Calculated properties

According to HSE06 on r2SCAN geometries, cubic indium phosphide (F-43m) (uniaxial strain ⊥ (110), zero transverse strain) (remark: on a coarse k-mesh that may miss the band edges) has an Eg at σ_max(r2SCAN) of 0.48 eV.
At the ωB97X-D3(BJ) level, gaseous CH2SH⁻ (singlet, anion of: sulfanylmethyl radical) shows an E_ZPE of 0.854 eV, a lowest normal-mode frequency (harmonic) of 547 1/cm and a highest harmonic vibrational frequency of 3083 1/cm.
According to rev-vdW-DF2 with HSE06 band edges, H on O's site in anatase TiO2 (I41/amd) (with the pure elements as reservoirs) (remark: not checked against measurements) has a defect formation energy E^f for a mid-gap Fermi level of 2.63 eV and a q minimizing the formation energy E_f(q) at EF = Eg/2 above the VBM of 1 e.
According to ωB97M-V//ωB97X-D3(BJ), gaseous nPr (name: propyl radical) (remark: the ion is at best metastable) has a contribution of carbon 2p atomic orbitals to the molecular orbital holding the excess electron in the relaxed anion of 85 %, a contribution of carbon 2s atomic orbitals to the molecular orbital holding the excess electron in the relaxed anion of 9 % and a r_rms of the extra electron's orbital in the relaxed anion of 1.8 angstrom.
At the DFT-r2SCAN level, a Zn atom (bonded to 5 O; 2.57 Å from the defect) at interstitial H (charge -1; as a hydroxyl; nearest metals Zn at 2.4 Å, Zn at 2.6 Å, In at 2.8 Å, Zn at 3.2 Å and In at 3.3 Å) in amorphous InGaZnO4 of low density (5.53 g/cm³) (remark: such values missed their lab check; a learned potential made the glass; metals trap two of the electrons, and in HSE06 such forms are almost never as stable as charge +1) shows a ⁶⁷Zn NMR quadrupolar coupling parameter C_Q of 16.7 MHz and a quadrupolar asymmetry of 0.72.
According to transition-state theory with Eckart tunneling on PBE0-D3(BJ)//ωB97X-D3(BJ), the gas-phase reaction Ru(EtCp)(dmpd) + Si(OH)(NH2)3 → Ru(OSi(NH2)3)(dmpd) + EtCpH (second reactant: a molecular model of a silanol on nitride; surface modeled: silicon nitride; EtCpH: 1-ethylcyclopentadiene, dmpd: 2,4-dimethylpentadienyl) (remark: not checked against measurements; another of the model's groups binds in the highest saddle, which may lie too low; part of the path wasn't followed, so the barrier may be higher) has a common logarithm of the high-pressure limiting rate coefficient in cm³ molecule⁻¹ s⁻¹ at 100 °C of -34.1, a common logarithm of the high-pressure limiting rate coefficient in cm³ molecule⁻¹ s⁻¹ at 200 °C of -30.5, a common logarithm of the high-pressure limiting rate coefficient in cm³ molecule⁻¹ s⁻¹ at 300 °C of -28.2 and a common logarithm of the high-pressure limiting rate coefficient in cm³ molecule⁻¹ s⁻¹ at 400 °C of -26.5.
According to HISS + transition-state theory with a kT/h prefactor, an O vacancy near the interface of nitrided SiO2 on Si(001) (1.1 Å into the Si from interface 1, total charge 0, reaction: Si-Si + H2 → Si-H + H-Si) (remark: one path at one site in one model; not checked against measurements) has a base-10 logarithm of the zero-point-corrected forward rate in s⁻¹ at 125 °C of -11.6, a base-10 logarithm of the zero-point-corrected forward rate in s⁻¹ at 400 °C of -1.3, a base-10 logarithm of the reverse rate constant (s⁻¹) including zero-point energy at 125 °C of -10.7 and a base-10 logarithm of the reverse rate constant (s⁻¹) including zero-point energy at 400 °C of -0.8.
At the transition-state theory on rev-vdW-DF2 on r2SCAN+rVV10 geometries level, one Kr atom in a-SiOCN containing 11 at.% H (Si40O40N18C10H14 cell) (remark: not checked against measurements; the glass is a bond-switching model; uncertain by an order of magnitude or more; a real film may be far more permeable) shows a log10 of the permeability coefficient in mol/(m·s·Pa) at infinite dilution and 200 °C, median over 5 simulation cells of -32.2 and a log10 of the permeability coefficient in mol/(m·s·Pa) at infinite dilution and 400 °C, median over 5 simulation cells of -26.9.
At the PBEsol ΔSCF on r2SCAN+rVV10 geometries level, a surface Ti atom (bonded to 5 N, and to Si of the adsorbate; 0.1 Å below the adsorbate-free surface's top heavy atom) beside reacted Si(nPr)Cl3 (split into C3H7Cl2Si (on Ti) and Cl (on Ti)) on bare TiN(100) (coverage 0.86 per nm²) (remark: its lab check passed, but had no case like this; other products may be lower) shows a Ti 2p3/2 binding energy shift relative to the substrate peak of -0.07 eV.
According to r2SCAN with HSE06 band edges, arsenic at an interstitial site in alpha-quartz silica (chemical potentials referenced to the elemental phases) (remark: a lower state may be missing; not checked against measurements) has a defect formation energy E^f for a mid-gap Fermi level of 5.13 eV and a q minimizing the formation energy E_f(q) at EF = Eg/2 above the VBM of 0.00 e.
At the r2SCAN-D4//ωB97X-D3(BJ) level, e + InF2(OH) → OH + InF2+ + 2e (dissociative ionization, gas phase) (remark: not checked against measurements) shows a 0 K thermochemical limit for the reaction of 12.33 eV.
At the DFT-PBEsol level, magnesium- and niobium-codoped wurtzite GaN, with 8.33% and 4.17% of cation sites occupied, respectively (zero pressure, one Ga42Mg4Nb2N48 SQS, single-domain state) (remark: the same calculation in r2SCAN+rVV10 missed its lab check) shows a piezoelectric coefficient d33 of 3.8 pm/V, a piezoelectric coefficient d31 of -1.8 pm/V, a piezoelectric coefficient d15 of -3.4 pm/V and a substrate-clamped piezoelectric response d33,f along c of 2.72 pm/V.